First-principles data

transition-state theory on HSE06-D3(BJ)//r2SCAN+rVV10 with a CCSD(T) cluster correction predicts that the reaction O-Al(OH)(OiPr)* + H2O → O-Al(OH)2* + iPrOH (co-reactant's ligand exchange; following O-H* + AlMe2(OiPr) → O-AlMe(OiPr)* + CH4 and then O-AlMe(OiPr)* + H2O → O-Al(OH)(OiPr)* + CH4; the grafted Al is bonded to one O and one OH of the surface) on OH-terminated α-cristobalite SiO2(101) with 4.9 OH nm⁻² as single silanols (periodic cell with a 1.63 nm² cross section) (remark: r2SCAN+rVV10 missed its lab check on barriers; the products lie above the transition state) has a base-10 log of the elementary-step rate constant, in s⁻¹, from the adsorbed initial state at 100 °C of 8.6, a base-10 log of the elementary-step rate constant, in s⁻¹, from the adsorbed initial state at 200 °C of 9.5, a base-10 log of the elementary-step rate constant, in s⁻¹, from the adsorbed initial state at 300 °C of 10.0 and a base-10 log of the elementary-step rate constant, in s⁻¹, from the adsorbed initial state at 400 °C of 10.5.